Computed values

At the r²SCAN level, V_As^{0} (next to 4 Ga) in monoclinic Ga5AlAs2Sb4 (Cm, no. 8) (36-atom cell) (remark: doubtful: a label or description may not fit the structure that was computed) shows a calculated gap between the highest occupied and lowest unoccupied levels of 0.000 eV.
According to HSE06, Cd_Sc in orthorhombic Y2ScN3 (Cmc21, no. 36) (16.7% Cd) has a calculated gap between the highest occupied and lowest unoccupied levels of 0.000 eV.
According to PBEsol, P substituting for Te (site 5 of 5) in Zn8Se3Te5 (P3m1) (1 in 15) has a calculated gap between the highest occupied and lowest unoccupied levels of 0.000 eV.
At the rVV10 level, V_P^{0} in trigonal silicon phosphide (SiP) (P-3m1, no. 164) (36-atom cell) shows a calculated gap between the highest occupied and lowest unoccupied levels of 0.000 eV.
At the RS-DDH level, V substituting for Ti in orthorhombic CaTiO3 (Pnma) (1 in 8) shows a calculated gap between the highest occupied and lowest unoccupied levels of 2.546 eV, a net magnetic moment of the simulation cell (spin only) of 1 μ_B and a max. atomic spin moment ms of 0.822 μ_B.
At the vdW-DF3-opt2 level, Bi_Sb in tetragonal In4P2AsSb (P-4m2, no. 115) (1 in 4) shows a calculated gap between the highest occupied and lowest unoccupied levels of 0.000 eV.
At the PBEsol level, Li substituting for Sn in Cu2ZnSnSe4 (I-42m) (1 in 4) (remark: doubtful: the moment doesn't fit the electron count, so bands are partly filled on this k-mesh) shows a calculated gap between the highest occupied and lowest unoccupied levels of 0.000 eV.
At the LDA level, Se_As (site 1 of 2) in trigonal Al3PAsSb (P3m1, no. 156) (1 in 8) shows a calculated gap between the highest occupied and lowest unoccupied levels of 0.000 eV.
At the HSE06 level, a neutral In vacancy (next to 1 As and 3 Sb) in In3Al4AsSb6 (R3m) (42-atom cell) shows a calculated gap between the highest occupied and lowest unoccupied levels of 0.000 eV.
According to HSE06, V_Sr^{0} in Ruddlesden-Popper SrGd2Al2O7 (48-atom cell) has a calculated gap between the highest occupied and lowest unoccupied levels of 0.000 eV, a net magnetic moment of the simulation cell (spin only) of 54 μ_B and a max. atomic spin moment ms of 6.853 μ_B.
At the AK13 level, Co_Ta in M-type lutetium tantalate (C2/c, no. 15) (1 in 4) shows a calculated gap between the highest occupied and lowest unoccupied levels of 0.568 eV.
At the HSE06 level, As_Te (site 5 of 5) in trigonal Cd4Hg2SeTe5 (P3m1, no. 156) (1 in 15) shows a calculated gap between the highest occupied and lowest unoccupied levels of 0.000 eV.
At the PBEsol level, P_O (4-fold site) in monoclinic magnesium pyrovanadate (Mg2V2O7) (C2/m, no. 12) (1 in 21) shows a calculated gap between the highest occupied and lowest unoccupied levels of 0.415 eV.
According to r²SCAN, AuAsO3 (C2/m) has a calculated gap between the highest occupied and lowest unoccupied levels of 0.000 eV.
According to PBEsol, a neutral Si-on-Ge antisite (next to 1 Ge, 1 Si and 2 Sn) in Sn5Ge2Si9 (P1) (32-atom cell) has a calculated gap between the highest occupied and lowest unoccupied levels of 0.000 eV.
According to PBEsol, V_Al^{0} (next to 1 P and 3 Sb) in monoclinic GaAl4PSb4 (Cm, no. 8) (30-atom cell) has a calculated gap between the highest occupied and lowest unoccupied levels of 0.000 eV.
At the DD-RSH-CAM level, Au_Cu in tetragonal CuAsO4 (I-4, no. 82) (1 in 4) shows a calculated gap between the highest occupied and lowest unoccupied levels of 3.483 eV.
At the LDA level, stannite-type Cu2HgSiTe4 shows a calculated gap between the highest occupied and lowest unoccupied levels of 0.150 eV.
According to r2SCAN+D3(BJ), Li_Pd in pyrite-type palladium pernitride (Pa-3, no. 205) (1 in 16) has a calculated gap between the highest occupied and lowest unoccupied levels of 0.000 eV.
At the r²SCAN level, Sn_Sb (site 3 of 4) in monoclinic In3AlAs2Sb2 (Cm, no. 8) (1 in 8) shows a calculated gap between the highest occupied and lowest unoccupied levels of 0.000 eV.
According to HSE06, Br_P in tetragonal tantalum phosphide (TaP) (I41md, no. 109) (1 in 18) has a calculated gap between the highest occupied and lowest unoccupied levels of 0.000 eV.
At the BEEF-vdW level, a neutral Au vacancy in AuGaTe2 (I-42d) (32-atom cell) shows a calculated gap between the highest occupied and lowest unoccupied levels of 0.000 eV.
According to HSE06, Pb_Bi (8-fold site) in tetragonal Bi3O4Br (P4/mmm, no. 123) (1 in 12) has a calculated gap between the highest occupied and lowest unoccupied levels of 1.116 eV, a net magnetic moment of the simulation cell (spin only) of 1 μ_B and a max. atomic spin moment ms of 0.329 μ_B.
According to HSE06, CuSiF6 (P-1) has a calculated gap between the highest occupied and lowest unoccupied levels of 4.806 eV and a max. atomic spin moment ms of 0.866 μ_B.